Calculated properties

Within r2SCAN+rVV10, a (100) superlattice of rutile TiO2 and ZrO2 (1 and 1 cation planes in turn, stress-free, space group Cmc21, the ideal rutile cell's axes) (remark: not checked against measurements; undoped rutile TiO2 comes out much too soft) is found to have an average Ti polar off-centering along a of 0.000 Å, a site-averaged Ti polar displacement δb of 0.000 Å and an average polar displacement of Ti along c of 0.231 Å. Within LDA, (Ga + Mo)-doped rutile TiO2 (8-f.u. cell, Ti sites substituted with 2 Ga and 1 Mo) (zero-stress geometry, most favorable configuration found, SG Imm2, directions from the ideal rutile cell, a ≤ b) (remark: not checked against measurements; undoped rutile TiO2 comes out much too soft; includes local shifts around the defects) is found to have an average Ti polar off-centering along a of 0.028 Å, a site-averaged Ti polar displacement δb of 0.028 Å and an average polar displacement of Ti along c of 0.000 Å. Within r2SCAN+rVV10, SrTiO3 perovskite with 1 Ca on Ti sites and 1 oxygen vacancy per 8 f.u. (minimum-energy configuration among those sampled, fully optimized, P1 symmetry, a ≤ b ≤ c in pseudocubic notation) (remark: not checked against measurements; omits the quantum motion that keeps real SrTiO3 non-polar; includes local shifts around the defects) is found to have an average Ti polar off-centering along a of 0.025 Å, a site-averaged Ti polar displacement δb of 0.061 Å and an average polar displacement of Ti along c of 0.061 Å. Within r2SCAN+rVV10, the 8-formula-unit anatase TiO2 cell containing 2 B_Ti and 1 oxygen vacancy (V_O) (most stable configuration found, fully relaxed cell, P1 symmetry, ideal anatase axes with a ≤ b) (remark: not checked against measurements; the anatase cell is probably only metastable; includes local shifts around the defects) is found to have an average Ti polar off-centering along a of 0.070 Å, a site-averaged Ti polar displacement δb of 0.020 Å, an average polar displacement of Ti along c of 0.106 Å and a formal-charge ionic polarization of 30.8 μC cm⁻².